Calculated properties

At the HSE06-D3(BJ)//r2SCAN+rVV10 level, the reaction [C4H12NSi]* + Ru(cymene)(chd) → [C4H12NSi]Ru(cymene)* + chd (Ru(cymene)(chd) = (1,3-cyclohexadiene)(p-cymene)ruthenium) at a full inhibitor layer of bis(dimethylamino)dimethylsilane (bound by SiMe2(NMe2)2 + H* → SiC4H12N* + C2H7N; 0.7 per nm²) on methylated a-SiO2 (SiOCH model) with 2.8 Si-CH3 and 1.4 OH per nm² (1.45 nm² periodic slab model) (remark: not checked against measurements; from a constrained structure, not a true saddle; one patch of a glass that a learned potential made; the products lie above the transition state; the slab may have a lower form; the top may be a constrained point on the way into the layer) shows an apparent barrier (transition state vs. separated reactants) of 1.60 eV.

According to optB88-vdW//r2SCAN+rVV10, the reaction HfCp(NMe2)3 → Hf(C5H5)(NMe2)2* + NMe2* (HfCp(NMe2)3 = (cyclopentadienyl)tris(dimethylamido)hafnium) at a full inhibitor layer of hexanethiol (bound by HexSH → C6H13S* + ½ H2; 5.7 per nm²) on bare Ru(0001) (1.57 nm² cell) (remark: not checked against measurements; a structure isn't fully relaxed; a surface atom is drawn up, over an unknown barrier; from a constrained structure, not a true saddle; the inhibitors move aside, over an unknown barrier) has an apparent barrier (transition state vs. separated reactants) of 6.22 eV, an activation barrier relative to the adsorbed state of 6.87 eV and a shift of the transition-state energy by the inhibitor, inhibited less uninhibited surface, each at its best site of 7.93 eV.

According to optB88-vdW//r2SCAN+rVV10, the reaction N-H* + Hf(NMe2)4 → N-Hf(NMe2)3* + HNMe2 (Hf(NMe2)4 = tetrakis(dimethylamido)hafnium) at a full inhibitor layer of pivalic acid (bound by tBuCOOH + NH2* → C5H9O2* + NH3; 3.4 per nm²) on a-Si3N4 with an areal density of 4.3 per nm² for NH2 and 4.3 per nm² for NH (1.16 nm² periodic slab model) (remark: not checked against measurements; from a constrained structure, not a true saddle; its edge-sharing tetrahedra may be unusually reactive; one patch of a glass that a learned potential made; the slab has a lower form) has an apparent barrier (transition state vs. separated reactants) of 8.90 eV, an activation barrier relative to the adsorbed state of 9.78 eV and a shift of the transition-state energy by the inhibitor, inhibited less uninhibited surface, each at its best site of 9.83 eV.

According to r2SCAN+rVV10, the reaction [C4H3N]H* + Hf(NMe2)4 → [C4H3N]Hf(NMe2)3* + HNMe2 (Hf(NMe2)4 = tetrakis(dimethylamido)hafnium) at a full inhibitor layer of pyrrole (bound by pyrrole → C4H4N* + ½ H2; 4.7 per nm²), less one molecule per cell, on bare W(110) (1.48 nm² cell) (remark: not checked against measurements) has an apparent barrier (transition state vs. separated reactants) of -0.94 eV, an activation barrier relative to the adsorbed state of 0.24 eV, a reaction energy to the adsorbed products, relative to the separated reactants of -1.42 eV and an energy of the separated products relative to the separated reactants of -1.21 eV.

According to optB88-vdW//r2SCAN+rVV10, the reaction [C4H9O3P]H* + MoO2Cl2 → [C4H9O3P]MoOCl2(OH)* at a full inhibitor layer of butylphosphonic acid (bound by BuPO3H2 + OH* → PC4H10O3* + H2O; 3.3 per nm²), less one molecule per cell, on amorphous HfO2 surface bearing 6.7 OH groups per nm² (1.19 nm² periodic slab model) (remark: not checked against measurements; one patch of a glass that a learned potential made) has an apparent barrier (transition state vs. separated reactants) of 0.31 eV, an activation barrier relative to the adsorbed state of 1.38 eV and a reaction energy to the adsorbed products, relative to the separated reactants of -0.89 eV.